Calculated properties

formula  case  functional  remark  result
the aqueous oxidation of the Ge-Si bond of Ge(OH)3-SiH3 (a cluster model of SiGe) by peracetic acid  3 further explicit waters, etchant at 1 mol/L, multistep oxidation  ωB97M-V/SMD//B3LYP-D4  this method missed its lab check  electronic energy of the third intermediate relative to the separated reactants (with the bond broken and nothing in its place) -60.5 kJ/mol; electronic energy of the fourth transition state relative to the separated reactants (Ge-O forms, O-O breaks and H transfer) -25.5 kJ/mol; electronic energy of the exit-channel complex relative to the separated-reactant asymptote -500.7 kJ/mol
Si–N bond cleavage by F⁻ in the silicon nitride cluster model Si(NH2)2F-NHSiH3 in aqueous solution  2 added explicit waters, c(etchant) = 1 mol/L, along the associative path  ωB97M-V/SMD//B3LYP-D4  this method missed its lab check  electronic energy change from the isolated reactants to intermediate 3 (adduct) -60.3 kJ/mol; electronic energy of the fourth transition state (hydrogen transfer) relative to the isolated reactants -21.7 kJ/mol; ΔE(INT4, adduct) vs. separated reactants -29.2 kJ/mol; electronic energy of the fifth transition state relative to the separated reactants (Si-N breaks and H transfer) -12.8 kJ/mol; electronic energy of the exit-channel complex relative to the separated-reactant asymptote -98.2 kJ/mol